Relaxed structures from a DFT study of Cu on Zn's site at the threading screw (c-type) dislocation in ZnO (P63mc)

They can include metastable forms and reference structures, such as a clean host or a free molecule. Learned potentials proposed many of the starting structures, and made any amorphous part.

The defect in the dipole's cell (CuO336Zn335, charge -1), relaxed in r2SCAN:
672
Lattice="17.7143 -19.567 2.6031 20.9673 19.567 -2.603 0 0 10.4225" pbc="T T T"
O 27.649 12.123 -1.468
O 18.055 12.099 -1.41
O 16.485 14.856 -1.43
O 21.237 12.123 -1.257
O 24.447 12.128 -1.28
O 19.634 14.95 -1.153
Zn 14.755 10.249 -1.084
O 22.843 14.949 -1.083
Zn 16.393 7.485 -0.857
Zn 27.696 10.24 -0.894
Zn 16.379 12.988 -0.881
Zn 26.087 7.43 -0.768
Zn 18.002 10.24 -0.797
O 21.235 17.76 -0.807
Zn 19.609 7.441 -0.666
Zn 21.226 10.246 -0.671
Zn 24.463 10.244 -0.703
Zn 26.086 13.041 -0.683
Zn 17.988 4.655 -0.576
Zn 22.851 7.442 -0.637
Zn 22.841 13.044 -0.581
Zn 19.603 13.053 -0.644
Zn 17.967 15.84 -0.556
Zn 24.49 4.636 -0.54
Zn 21.232 4.654 -0.479
Zn 21.214 15.835 -0.382
Zn 19.623 1.881 -0.234
Zn 22.87 1.871 -0.235
O 35.658 1.926 -0.198
O 5.124 4.65 -0.089
Zn 1.868 0.899 0.127
Zn 5.11 0.888 0.122
O 32.243 1.876 0.146
O 8.299 4.771 0.1
Zn 14.592 -0.886 0.198
Zn 27.654 -0.873 0.157
Zn 8.309 0.844 0.213
Zn 37.292 0.899 0.176
O 9.764 2.125 0.193
Zn 33.971 0.931 0.294
O 34.028 4.66 0.269
O 9.988 7.453 0.419
Zn 16.346 -3.662 0.531
Zn 26.067 -3.668 0.505
Zn 6.722 3.664 0.52
O 11.594 10.248 0.542
O 11.454 -4.645 0.64
O 11.643 4.644 0.614
Zn 30.945 -1.532 0.697
O 30.794 4.66 0.728
Zn 11.534 1.544 0.772
O 13.212 7.462 0.782
Zn 27.621 -6.553 0.901
Zn 29.197 -3.903 0.875
Zn 13.129 -3.587 0.877
Zn 9.823 3.924 0.942
Zn 8.277 6.58 0.864
O 29.236 7.452 0.935
O 14.81 10.269 0.897
Zn 32.474 3.607 0.993
O 8.28 -4.615 1.114
O 32.836 -1.999 1.054
O 13.44 1.995 1.096
O 14.83 4.696 1.143
O 16.424 7.469 1.121
O 27.629 10.245 1.084
O 16.401 13.104 1.092
O 9.958 -1.716 1.226
O 29.266 1.725 1.236
O 27.615 4.62 1.163
Zn 11.537 6.529 1.22
O 26.026 7.44 1.208
O 18.02 10.283 1.181
Zn 11.565 -6.499 1.266
Zn 30.878 -6.505 1.268
O 19.61 7.441 1.312
O 22.822 7.445 1.343
O 21.22 10.27 1.308
O 24.428 10.271 1.276
O 19.616 13.104 1.335
O 26.037 13.09 1.298
Zn 9.949 -9.326 1.406
O 5.1 -4.617 1.427
O 17.989 4.612 1.404
O 24.431 4.62 1.442
Zn 30.914 6.498 1.38
Zn 13.137 9.343 1.37
O 22.825 13.087 1.398
O 17.99 15.918 1.423
Zn 9.972 -3.693 1.532
O 21.208 4.621 1.501
Zn 14.731 12.146 1.515
Zn 8.348 -6.515 1.637
Zn 32.502 -3.815 1.625
O 6.712 -1.814 1.605
O 26.034 1.818 1.603
Zn 29.309 3.69 1.584
Zn 29.3 9.312 1.56
O 21.209 15.893 1.596
O 35.739 -1.787 1.728
O 16.349 1.77 1.672
O 19.584 1.808 1.748
O 22.822 1.813 1.747
Zn 13.145 3.83 1.667
Zn 27.691 6.505 1.72
Zn 14.752 6.591 1.655
Zn 16.364 9.356 1.695
O 3.5 -1.812 1.767
Zn 26.06 9.307 1.817
Zn 27.662 12.08 1.772
Zn 17.962 12.153 1.825
Zn 16.287 14.98 1.756
Zn 17.97 6.523 1.904
Zn 19.59 9.329 1.892
Zn 22.829 9.325 1.936
Zn 6.755 -3.745 2.029
Zn 16.333 3.725 2.001
Zn 21.211 6.527 2.012
Zn 24.452 6.521 1.957
Zn 21.199 12.13 1.973
Zn 24.446 12.122 1.951
O 17.918 -0.992 2.089
O 21.188 -0.979 2.067
O 24.443 -0.983 2.08
O 27.645 -1.015 2.149
O 1.87 0.982 2.111
O 5.133 0.982 2.11
Zn 26.087 3.738 2.05
Zn 19.548 14.939 2.087
Zn 22.816 14.913 2.149
Zn 3.499 -3.737 2.196
O 14.557 -1.049 2.232
Zn 30.47 0.682 2.235
O 8.355 1.011 2.215
O 37.282 0.994 2.164
Zn 19.582 3.736 2.18
Zn 22.833 3.734 2.188
Zn 33.998 -0.979 2.308
Zn 8.258 -0.926 2.302
Zn 11.056 -0.639 2.282
Zn 27.611 0.921 2.266
Zn 14.63 0.959 2.298
O 33.94 1.053 2.312
O 19.573 -3.754 2.366
O 22.828 -3.755 2.369
Zn 24.453 0.954 2.448
Zn 21.172 17.696 2.41
O 19.588 -14.912 2.468
O 16.321 -3.753 2.51
O 26.082 -3.763 2.494
Zn 5.121 -0.959 2.468
Zn 1.882 -0.95 2.519
Zn 37.315 -0.95 2.528
Zn 17.959 0.948 2.459
Zn 21.207 0.95 2.481
O 6.75 3.754 2.511
O 16.33 -14.895 2.571
O 21.209 -12.119 2.618
O 17.963 -6.529 2.62
O 21.202 -6.528 2.553
O 24.451 -6.539 2.634
O 30.857 -1.12 2.634
O 17.967 -12.123 2.657
O 24.421 -12.083 2.729
O 19.587 -9.323 2.652
O 22.817 -9.309 2.673
O 11.543 1.122 2.717
O 16.351 -9.337 2.777
O 26.068 -9.34 2.849
O 14.724 -6.572 2.834
O 29.291 -3.885 2.825
Zn 19.563 -1.83 2.797
Zn 22.816 -1.829 2.8
Zn 3.494 1.826 2.833
O 8.347 6.565 2.841
O 14.717 -12.112 2.85
O 27.674 -6.572 2.876
O 13.077 -3.797 2.865
Zn 16.29 -1.807 2.86
Zn 26.033 -1.828 2.908
Zn 6.715 1.825 2.937
O 9.948 3.848 2.893
Zn 17.968 -15.881 3.048
Zn 21.203 -15.89 3.019
O 13.101 -9.318 3.043
Zn 35.651 1.793 2.965
O 32.436 3.792 2.974
O 9.988 9.312 3.008
Zn 17.975 -4.622 3.128
Zn 21.202 -4.622 3.057
Zn 24.434 -4.627 3.122
Zn 29.123 -1.935 3.126
Zn 5.098 4.632 3.132
Zn 14.744 -15.873 3.245
Zn 19.594 -13.084 3.208
Zn 22.808 -13.085 3.246
O 11.468 -12.113 3.155
Zn 19.597 -7.441 3.236
O 11.491 -6.508 3.247
O 30.925 -6.517 3.247
Zn 9.815 1.921 3.24
O 11.6 6.493 3.203
Zn 16.371 -13.077 3.323
Zn 17.994 -10.271 3.323
Zn 21.203 -10.261 3.276
Zn 22.809 -7.426 3.251
Zn 14.775 -4.674 3.333
O 13.208 9.286 3.35
Zn 24.4 -10.231 3.386
O 9.882 -9.311 3.384
Zn 16.394 -7.461 3.367
Zn 26.013 -7.455 3.42
Zn 27.604 -4.668 3.403
Zn 13.191 -1.935 3.426
Zn 8.252 4.683 3.407
Zn 34.132 4.658 3.446
O 30.846 6.502 3.359
Zn 14.769 -10.26 3.514
O 9.766 -3.838 3.503
Zn 32.581 1.903 3.498
O 29.245 9.311 3.54
O 14.82 12.099 3.491
Zn 13.143 -13.074 3.571
Zn 27.641 -10.237 3.632
O 8.25 -6.548 3.618
O 32.468 -3.618 3.583
O 13.14 3.586 3.635
O 29.122 3.832 3.556
O 14.789 6.457 3.629
Zn 9.925 7.45 3.638
Zn 13.167 -7.453 3.669
Zn 29.247 -7.429 3.713
O 27.605 6.547 3.7
O 16.412 9.284 3.672
O 16.41 14.953 3.732
Zn 11.552 -10.267 3.821
Zn 11.545 -4.624 3.838
O 26.02 9.323 3.796
Zn 11.542 10.261 3.781
O 18.016 12.12 3.801
O 27.63 12.107 3.751
Zn 30.804 -4.637 3.859
Zn 11.475 4.644 3.868
Zn 30.902 4.6 3.93
O 18 6.465 3.883
O 24.418 6.484 3.938
O 19.617 9.295 3.87
O 22.825 9.307 3.916
O 24.436 12.143 3.931
Zn 9.95 -7.458 4.035
O 6.677 -3.65 4.019
O 11.344 -1.376 3.992
O 30.706 1.352 3.993
O 16.37 3.646 3.979
O 26.016 3.66 4.039
O 21.212 6.486 3.989
Zn 13.123 7.445 4.031
O 21.224 12.126 3.953
Zn 14.75 10.25 4.129
O 19.602 14.946 4.069
O 22.834 14.956 4.13
O 3.462 -3.676 4.176
O 19.587 3.678 4.158
O 22.802 3.681 4.167
Zn 29.305 7.437 4.15
Zn 32.045 -1.725 4.251
O 33.934 -0.886 4.296
O 8.177 -0.794 4.282
O 14.613 0.839 4.298
O 27.497 0.8 4.251
Zn 14.688 4.615 4.337
Zn 16.349 7.439 4.35
Zn 27.685 10.225 4.326
Zn 16.346 13.074 4.286
Zn 8.27 -4.765 4.397
Zn 9.554 -2.144 4.372
O 5.056 -0.88 4.447
O 17.931 0.89 4.436
O 24.381 0.882 4.428
Zn 12.776 1.729 4.356
Zn 28.92 2.099 4.371
Zn 27.625 4.742 4.446
Zn 26.044 7.473 4.45
Zn 17.972 10.252 4.403
O 21.241 17.763 4.391
O 1.844 -0.891 4.497
O 37.27 -0.888 4.5
O 21.174 0.895 4.46
Zn 19.58 7.446 4.54
Zn 21.207 10.248 4.54
Zn 24.443 10.263 4.51
Zn 26.078 13.052 4.529
Zn 17.936 4.644 4.637
Zn 22.824 7.452 4.576
Zn 19.584 13.046 4.563
Zn 22.827 13.052 4.631
Zn 5.095 -4.655 4.654
Zn 21.194 4.661 4.731
Zn 24.436 4.655 4.671
Zn 17.919 15.817 4.68
O 16.345 -1.876 4.849
O 19.584 -1.876 4.779
O 22.83 -1.88 4.781
O 3.518 1.873 4.815
Zn 16.24 1.859 4.803
Zn 21.195 15.837 4.815
Zn 6.671 -1.874 4.928
O 26.084 -1.872 4.889
Zn 35.548 -1.851 4.872
O 6.815 1.861 4.92
Zn 26.005 1.87 4.915
O 17.963 -15.809 5.029
O 21.215 -15.817 5
O 21.216 -4.65 5.037
O 29.285 -1.954 5.036
Zn 3.459 -1.881 5.003
O 35.653 1.849 4.954
Zn 19.549 1.879 4.969
Zn 22.793 1.883 4.983
O 24.481 -4.653 5.105
O 17.963 -4.649 5.108
O 5.15 4.642 5.115
O 14.712 -15.813 5.221
O 19.598 -13.036 5.187
O 22.835 -13.03 5.227
O 19.596 -7.443 5.215
O 22.843 -7.432 5.23
O 10.141 1.882 5.17
O 16.349 -13.034 5.302
O 17.986 -10.256 5.301
O 21.218 -10.236 5.255
O 16.381 -7.486 5.345
O 14.789 -4.773 5.313
Zn 17.975 -0.887 5.311
Zn 21.21 -0.897 5.298
Zn 24.449 -0.89 5.318
Zn 1.879 0.899 5.337
Zn 5.144 0.891 5.338
O 24.451 -10.226 5.363
O 26.086 -7.458 5.397
O 27.736 -4.676 5.371
O 13.324 -2.126 5.401
Zn 27.758 -0.887 5.379
Zn 14.778 -0.843 5.415
Zn 8.489 0.886 5.419
Zn 37.305 0.885 5.384
O 8.406 4.652 5.376
O 34.118 4.752 5.425
Zn 17.953 -17.738 5.459
O 13.111 -13.004 5.547
O 14.732 -10.234 5.493
O 32.677 2.058 5.466
Zn 19.602 -3.677 5.599
Zn 22.843 -3.683 5.598
Zn 34.106 0.727 5.558
O 10.004 7.447 5.618
Zn 19.592 -14.942 5.699
O 13.1 -7.457 5.652
O 29.336 -7.473 5.693
Zn 16.366 -3.663 5.722
Zn 26.088 -3.667 5.727
Zn 16.367 -14.947 5.812
O 11.494 -10.258 5.803
Zn 17.996 -6.48 5.847
Zn 21.215 -6.477 5.788
O 30.961 -4.681 5.827
O 11.445 -4.644 5.836
Zn 6.741 3.663 5.751
O 11.631 4.644 5.84
O 11.602 10.253 5.76
Zn 17.995 -12.137 5.892
Zn 21.205 -12.116 5.85
Zn 19.603 -9.299 5.885
Zn 22.813 -9.281 5.911
Zn 24.448 -6.472 5.872
O 30.81 4.628 5.924
Zn 24.399 -12.093 5.977
Zn 16.402 -9.336 6.012
O 9.878 -7.461 6.018
Zn 11.553 -1.541 5.984
Zn 30.894 1.496 6.019
O 13.201 7.443 6.007
Zn 14.781 -12.12 6.072
Zn 26.041 -9.302 6.083
Zn 14.813 -6.579 6.086
Zn 27.67 -6.491 6.097
Zn 29.32 -3.574 6.054
Zn 9.956 3.59 6.085
Zn 8.333 6.499 6.06
O 29.237 7.467 6.133
O 14.811 10.254 6.107
Zn 13.265 -3.922 6.154
O 32.041 -1.815 6.187
Zn 13.164 -9.33 6.273
O 9.648 -1.994 6.315
O 28.993 1.98 6.322
Zn 32.618 3.835 6.264
O 14.808 4.614 6.309
O 16.408 7.439 6.326
O 27.648 10.282 6.305
O 16.453 13.035 6.269
Zn 11.559 -12.139 6.399
Zn 11.553 -6.525 6.45
O 8.257 -4.693 6.372
O 13.132 1.716 6.426
O 27.607 4.692 6.422
O 26.02 7.472 6.428
O 18.028 10.244 6.381
Zn 30.856 -6.491 6.509
Zn 11.523 6.502 6.458
O 19.615 7.43 6.52
O 21.229 10.263 6.519
O 24.434 10.282 6.488
O 19.637 13.086 6.544
O 26.059 13.103 6.508
Zn 9.953 -9.336 6.614
O 5.094 -4.605 6.634
O 17.99 4.616 6.62
Zn 30.909 6.499 6.556
O 22.828 7.442 6.555
Zn 13.141 9.327 6.579
O 22.842 13.087 6.609
Zn 32.444 -3.626 6.707
Zn 13.115 3.695 6.73
O 21.218 4.617 6.712
O 24.438 4.614 6.65
Zn 14.757 12.134 6.705
O 18.053 15.929 6.668
O 16.377 1.813 6.8
Zn 14.74 6.516 6.828
Zn 29.312 9.325 6.771
O 21.256 15.894 6.796
Zn 8.336 -6.585 6.887
Zn 9.943 -3.826 6.889
O 35.778 -1.862 6.855
O 6.739 -1.768 6.9
O 26.07 1.77 6.89
Zn 29.294 3.8 6.932
Zn 16.362 9.327 6.896
O 3.505 -1.804 6.985
O 19.593 1.812 6.952
O 22.833 1.806 6.965
Zn 27.686 6.574 6.964
Zn 26.074 9.343 7.036
Zn 18.001 12.1 7.034
Zn 16.433 14.843 7.021
Zn 17.969 6.527 7.113
Zn 19.604 9.314 7.103
Zn 22.842 9.323 7.148
Zn 6.751 -3.722 7.229
Zn 16.332 3.746 7.223
Zn 26.095 3.715 7.248
Zn 21.217 6.522 7.223
Zn 24.459 6.517 7.17
Zn 21.224 12.121 7.186
Zn 24.47 12.134 7.163
O 17.957 -0.982 7.3
O 21.22 -0.98 7.281
O 24.492 -0.996 7.303
O 1.894 0.986 7.321
O 5.164 0.995 7.322
Zn 19.616 14.917 7.289
O 17.962 -17.692 7.441
Zn 3.494 -3.732 7.411
O 27.863 -1.05 7.428
O 14.736 -1.009 7.416
O 37.319 1.014 7.374
Zn 19.588 3.738 7.385
Zn 22.842 3.73 7.405
Zn 22.857 14.912 7.357
Zn 8.458 -0.959 7.521
Zn 31.599 -0.592 7.476
Cu 34.645 -0.552 7.543
Zn 12.025 0.648 7.485
Zn 14.827 0.929 7.5
Zn 27.796 0.94 7.504
O 8.525 1.048 7.453
O 19.594 -3.75 7.58
O 22.848 -3.76 7.579
O 34.014 1.197 7.626
Zn 21.276 17.684 7.635
O 19.597 -14.92 7.679
O 16.341 -3.753 7.713
O 26.107 -3.762 7.71
Zn 1.884 -0.947 7.729
Zn 5.128 -0.945 7.692
Zn 37.335 -0.945 7.716
Zn 24.465 0.941 7.675
Zn 17.97 0.96 7.656
Zn 21.213 0.95 7.693
O 6.766 3.754 7.73
O 16.333 -14.922 7.79
O 21.223 -12.128 7.83
O 17.975 -6.532 7.828
O 21.215 -6.535 7.766
O 17.973 -12.133 7.87
O 19.596 -9.33 7.864
O 22.835 -9.325 7.889
O 24.464 -6.535 7.851
O 11.549 -1.116 7.924
O 24.463 -12.125 7.952
O 16.366 -9.329 7.99
O 29.372 -3.78 8.049
Zn 19.597 -1.826 8.014
Zn 22.854 -1.835 8.009
O 30.889 1.121 7.981
Zn 3.521 1.833 8.04
O 8.363 6.571 8.035
O 14.748 -12.082 8.05
O 26.08 -9.34 8.06
O 14.746 -6.563 8.063
O 27.706 -6.567 8.073
O 13.142 -3.847 8.107
Zn 16.375 -1.822 8.134
Zn 26.143 -1.814 8.055
Zn 6.794 1.808 8.086
O 10.009 3.797 8.074
Zn 21.219 -15.89 8.228
Zn 35.741 1.872 8.244
O 32.475 3.875 8.219
O 9.986 9.315 8.219
Zn 17.977 -15.893 8.262
O 13.107 -9.312 8.253
Zn 17.997 -4.627 8.328
Zn 21.223 -4.627 8.268
Zn 24.461 -4.62 8.34
Zn 14.735 -15.934 8.413
Zn 19.603 -13.09 8.42
O 11.484 -12.106 8.381
Zn 19.608 -7.447 8.446
O 11.492 -6.492 8.433
Zn 13.274 -1.917 8.443
Zn 5.115 4.624 8.354
O 11.599 6.506 8.439
Zn 16.373 -13.094 8.526
Zn 22.824 -13.092 8.461
Zn 18.002 -10.28 8.536
Zn 21.214 -10.268 8.487
Zn 22.827 -7.436 8.46
O 30.942 -6.492 8.491
Zn 27.68 -4.648 8.528
Zn 8.313 4.676 8.543
O 30.838 6.512 8.539
Zn 24.425 -10.258 8.591
O 9.888 -9.288 8.595
Zn 16.414 -7.462 8.594
Zn 26.041 -7.447 8.617
Zn 14.84 -4.678 8.619
Zn 29.325 -1.892 8.564
Zn 9.891 1.937 8.64
Zn 32.536 1.951 8.643
O 13.209 9.304 8.559
Zn 14.783 -10.241 8.73
O 32.705 -3.763 8.693
O 13.321 3.837 8.7
Zn 34.188 4.673 8.717
O 29.248 9.303 8.75
O 14.839 12.096 8.687
Zn 13.19 -13.018 8.801
Zn 27.649 -10.248 8.84
O 14.84 6.545 8.808
Zn 13.169 -7.444 8.87
Zn 29.266 -7.42 8.931
O 8.305 -6.457 8.861
O 9.952 -3.583 8.858
O 29.288 3.591 8.904
O 27.654 6.464 8.939
Zn 9.924 7.454 8.858
O 16.433 9.315 8.875
Zn 11.555 -10.252 9.036
Zn 30.936 -4.571 9.013
Zn 11.543 4.625 9.039
O 26.044 9.295 9.012
Zn 11.54 10.262 8.986
Zn 11.617 -4.639 9.09
O 18.021 6.475 9.095
O 24.442 6.469 9.148
O 19.638 9.287 9.082
O 22.84 9.298 9.126
O 6.722 -3.646 9.208
O 31.162 -1.36 9.155
O 11.74 1.378 9.199
O 16.409 3.649 9.213
O 26.058 3.647 9.226
Zn 30.944 4.651 9.18
O 21.234 6.479 9.201
Zn 13.14 7.458 9.223
Zn 9.971 -7.44 9.268
O 3.504 -3.677 9.39
O 19.624 3.675 9.365
O 22.841 3.675 9.382
Zn 29.315 7.437 9.381
Zn 33.017 -2.018 9.487
O 8.482 -0.839 9.521
O 14.906 0.794 9.481
O 27.793 0.836 9.506
Zn 6.742 -7.432 9.58
Zn 8.404 -4.61 9.564
Zn 10.321 -1.726 9.578
O 34.364 -0.672 9.624
O 18.027 0.88 9.636
Zn 29.624 1.712 9.585
Zn 13.529 2.145 9.575
Zn 27.739 4.603 9.613
Zn 14.816 4.765 9.591
O 1.925 -0.889 9.707
O 5.163 -0.889 9.668
O 37.425 -0.859 9.694
O 21.238 0.892 9.672
O 24.482 0.885 9.652
Zn 5.152 -4.64 9.866
Zn 6.852 -1.857 10.029
O 19.559 -1.873 9.995
O 22.819 -1.881 9.989
O 26.062 -1.891 10.042
Zn 26.176 1.847 10.032
O 3.498 1.877 10.021
O 16.265 -1.862 10.119
O 6.74 1.876 10.074
Zn 16.412 1.874 10.121
O 17.981 -15.801 10.241
O 21.228 -15.81 10.208
O 21.199 -4.648 10.248
Zn 3.546 -1.879 10.207
Zn 35.796 -1.853 10.174
O 24.458 -4.655 10.321
O 17.934 -4.641 10.312
O 14.737 -15.767 10.4
O 19.598 -13.026 10.398
O 22.835 -13.038 10.439
O 19.579 -7.435 10.426
O 22.827 -7.435 10.438
O 12.938 -1.884 10.374
O 16.355 -13.01 10.506
O 17.972 -10.233 10.513
O 21.21 -10.235 10.466
O 27.645 -4.768 10.51
Zn 17.936 -0.891 10.528
Zn 21.197 -0.901 10.507
Zn 24.444 -0.899 10.516
O 24.439 -10.238 10.567
O 26.054 -7.488 10.596
O 16.339 -7.438 10.569
O 14.679 -4.65 10.589
O 29.145 -2.103 10.55
Zn 17.988 -17.729 10.678
O 14.728 -10.22 10.707
O 13.127 -12.997 10.777
O 13.085 -7.446 10.849
Zn 19.582 -3.678 10.808
Zn 22.825 -3.681 10.81
Zn 19.609 -14.932 10.911
O 29.328 -7.46 10.914
Zn 16.391 -14.919 11.01
O 11.492 -10.248 11.013
Zn 21.204 -6.476 10.997
O 31.008 -4.659 11.009
Zn 17.998 -12.117 11.1
Zn 21.21 -12.115 11.061
Zn 19.599 -9.292 11.095
Zn 22.81 -9.285 11.117
Zn 17.982 -6.471 11.064
Zn 24.433 -6.479 11.075
Zn 24.408 -12.108 11.174
Zn 16.388 -9.299 11.223
O 9.888 -7.447 11.244
Zn 14.794 -12.101 11.295
Zn 26.025 -9.324 11.292
Zn 14.757 -6.494 11.281
Zn 13.16 -9.311 11.485
Zn 11.554 -12.132 11.596
O 17.958 -17.68 12.659
